{"formula": "Nb3SI7", "sg": "C2/m", "xc": "r²SCAN+D4, at 0 K, by one route", "spontaneous polarisation [μC/cm²]": 0}
{"formula": "MnGa3O6", "sg": "P1", "xc": "r²SCAN+U, at 0 K, by one route", "spontaneous polarisation [μC/cm²]": 101.3}
{"formula": "Rb6SnI8", "sg": "R-3", "xc": "r²SCAN+rVV10, at 0 K, by one route", "spontaneous polarisation [μC/cm²]": 0}
{"formula": "Li4Al8Nb3VN16", "sg": "P21", "xc": "r²SCAN, at 0 K, by one route", "spontaneous polarisation [μC/cm²]": 120.8}
{"formula": "Sb2O3", "sg": "Iba2", "xc": "LDA, at 0 K, by one route", "spontaneous polarisation [μC/cm²]": 5.0}
{"formula": "LiNbO3-type FeScO3", "sg": "R3c", "xc": "r²SCAN+U, at 0 K, by one route", "spontaneous polarisation [μC/cm²]": 101.4}
{"formula": "Bi2MnTiO6", "sg": "P21", "xc": "r²SCAN+U, at 0 K, by one route", "spontaneous polarisation [μC/cm²]": 98.5}
{"formula": "Li5Al10Nb3V2N20", "sg": "P21", "xc": "r²SCAN, at 0 K, by one route", "spontaneous polarisation [μC/cm²]": 123.4}